First-principles data

CsGaS2-mC16, neutral cesium interstitial, 32-atom simulation cell by rSCAN → net spin magnetic moment per cell 1.001 Bohr magnetons, largest on-site spin moment 0.255 Bohr magnetons
lithium fluoride in I4/mmm, neutral lithium monovacancy, 32-atom supercell at +0.5% (001) epitaxial strain by PBE → net spin magnetic moment per cell 1 Bohr magnetons, largest on-site spin moment 0.083 Bohr magnetons
Ga2AlP2As in P3m1, Mg substituting for Al, 1 in 4 by PBEsol (remark: doubtful: the moment doesn't fit the electron count, so bands are partly filled on this k-mesh) → net spin magnetic moment per cell 0.542 Bohr magnetons, largest on-site spin moment 0.067 Bohr magnetons
ScIn3O6 in R3, neutral indium interstitial, 30-atom simulation cell by LDA (remark: doubtful) → net spin magnetic moment per cell 0.004 Bohr magnetons, largest on-site spin moment 0.002 Bohr magnetons